Computed values

Formula & Theory & Shortest nearest-neighbour distance across the interface [Å] & Interfacial dipole [eV] \\
\hline
Pm-3m MgAg(110) on P21/c CaTiSiO5(100) & r2SCAN+rVV10 & 1.96 & 0.27 \\